DFT results

r2SCAN+rVV10 run on bare AlN(10-10), Ta atom (bonded to 5 Cl, and to 2 N of the surface) of intact adsorbed TaCl5, coverage 1.08 per nm² (remark: partly dissociated, with a bond stretched by over 18%; at best metastable, as a reacted form is lower) finished: shortest Ta–Cl bond length = 2.34 Å, longest Ta–Cl bond = 2.68 Å, Ta(adsorbate)-N(surface) bond distance = 2.05 Å, z coordinate relative to the highest non-hydrogen atom of the slab without adsorbate = 1.6 Å